r²SCAN gives ZnTa2O6 (Pbcn) a net magnetization of 0.00 Bohr magnetons per atom.
r²SCAN+U gives orthorhombic YCoO3 a net magnetization of 0.00 Bohr magnetons per atom.
r²SCAN gives monoclinic SrGe7N10 (Pc) a net magnetization of 0.00 Bohr magnetons per atom.
r²SCAN predicts that monoclinic Ba2VS4 (P21/m) (remark: the magnetic order is undecided) has a net magnetization of 0.14 Bohr magnetons per atom.